Computed values

Calculations on a neutral vacant O site (VO) in Ru2BiO6 (P-31m, no. 162) (calculated in a cell of 27 atoms) with AM05 yield a density of states within about 0.4 eV of the Fermi level of 0.707 states/eV per atom.
With DFT-LDA, we obtain for a neutral vacant Si site (VSi) (site 10 of 12) in Si6C (R3m, no. 160) (calculated in a cell of 42 atoms) a density of states within about 0.4 eV of the Fermi level of 0.194 states/eV per atom.
With optB86b-vdW, we obtain for Au replacing Rh (AuRh) in Mg2RhAl3 (R-3m, no. 166) (1 out of 4) (remark: doubtful) a density of states within about 0.4 eV of the Fermi level of 0.351 states/eV per atom.
Calculations on Cd replacing Ir (CdIr) in pyrite-type IrO2 (1 out of 16) with DFT (PBEsol) (remark: doubtful: the average over energy may be far from the value at the Fermi level itself, and can even change the other way) yield a density of states within about 0.4 eV of the Fermi level of 0.596 states/eV per atom.
With DFT (PBEsol), we obtain for a neutral Pd-on-As antisite in Pd4Cu3As (I4/mmm) (32-atom cell) a density of states within about 0.4 eV of the Fermi level of 0.417 states/eV per atom.
Calculations on Hf substituting for La (next to 6 La, 2 Mg and 6 Zn) in MgLa4Zn3 (Pmmm) (1 in 16) with r2SCAN meta-GGA yield a density of states within about 0.4 eV of the Fermi level of 0.896 states/eV per atom.
With r2SCAN meta-GGA, we obtain for a bismuth atom occupying an aluminum lattice site in beta1-AlCu3 (Fm-3m, No. 225) (sublattice concentration 1/8) a density of states within about 0.4 eV of the Fermi level of 0.268 states/eV per atom.
Calculations on Sc5Si3 (P63/mcm) with TM yield a density of states within about 0.4 eV of the Fermi level of 0.660 states/eV per atom.
Calculations on TiRu3RhAl3 (P4mm, no. 99) with r2SCAN+rVV10 yield a density of states within about 0.4 eV of the Fermi level of 0.507 states/eV per atom.
Calculations on Hf replacing La (HfLa) in ordered Mg0.5Zn0.5La (P4/mmm, no. 123) (1 out of 16) with DFT (PBEsol) yield a density of states within about 0.4 eV of the Fermi level of 0.927 states/eV per atom.
With DFT (PBEsol), we obtain for Zn replacing Cd (ZnCd) (site 3 of 3) in CuCd6InO8 (P-42m, no. 111) (1 out of 12) a density of states within about 0.4 eV of the Fermi level of 0.232 states/eV per atom, a spin polarisation near the Fermi level of -39.31 %, a net spin moment of the cell of 0.863 μB and a largest spin moment on one atom of 0.305 μB.
Calculations on a neutral Pd antisite on the Ge site (PdGe) (next to 4 Pd and 5 Pt) in PdPt3Ge2 (Pmc21, no. 26) (calculated in a cell of 24 atoms) with r2SCAN+SOC yield a density of states within about 0.4 eV of the Fermi level of 0.417 states/eV per atom.
Calculations on a neutral Ta antisite on the Sn site (TaSn) in Ta6CoSn2 (P31m, no. 157) (calculated in a cell of 27 atoms) with SG4 yield a density of states within about 0.4 eV of the Fermi level of 0.734 states/eV per atom.
Calculations on Y2LuSc3Pd6 (Immm, no. 71) with DFT-LDA yield a density of states within about 0.4 eV of the Fermi level of 0.692 states/eV per atom.
With r2SCAN meta-GGA, we obtain for La6HfSc2 (Immm, no. 71) a density of states within about 0.4 eV of the Fermi level of 1.467 states/eV per atom and an energy of mixing from La2Sc and La2Hf in the Immm structure of 0.648 meV/atom.
Calculations on niggliite (PtSn) with HSE06 hybrid DFT yield a density of states within about 0.4 eV of the Fermi level of 0.260 states/eV per atom.
With r2SCAN+rVV10, we obtain for Ag replacing Cu (AgCu) in Ca4Cu (Cc, no. 9) (1 out of 6) a density of states within about 0.4 eV of the Fermi level of 0.868 states/eV per atom.
With r2SCAN+SOC, we obtain for O replacing C (OC) (site 3 of 3) in Zr2Ta3C5 (R-3m, no. 166) (20% O doping) a density of states within about 0.4 eV of the Fermi level of 0.370 states/eV per atom.
With HSE06 hybrid DFT, we obtain for I substituting for Te in Y4C2Te (P21/m) (1 in 4) a density of states within about 0.4 eV of the Fermi level of 0.375 states/eV per atom.
With r2SCAN meta-GGA, we obtain for a neutral vacant Ni site (VNi) (12-fold site) in ZrNi5As (P4/mmm, no. 123) (calculated in a cell of 28 atoms) a density of states within about 0.4 eV of the Fermi level of 0.450 states/eV per atom.
Calculations on Ta replacing Zr (TaZr) (site 1 of 2) in Zr3In (I4/mmm, no. 139) (1 out of 27) with SG4 yield a density of states within about 0.4 eV of the Fermi level of 0.991 states/eV per atom.
With DFT (PBEsol), we obtain for a neutral Ga-on-V antisite in ScV2Ga4 (I4/mmm) (28-atom cell) a density of states within about 0.4 eV of the Fermi level of 0.569 states/eV per atom, a spin polarisation near the Fermi level of -3.70 %, a net spin moment of the cell of 0.917 μB and a largest spin moment on one atom of 0.410 μB.
With optB88-vdW, we obtain for Ge substituting for As in Ti4AuAsN2 (P-6m2) (1 in 4) a density of states within about 0.4 eV of the Fermi level of 0.582 states/eV per atom.
With DFT (PBEsol), we obtain for a neutral vacant Zr site (VZr) in Hf3Zr3TaN8 (R-3m, no. 166) (calculated in a cell of 30 atoms) a density of states within about 0.4 eV of the Fermi level of 0.202 states/eV per atom.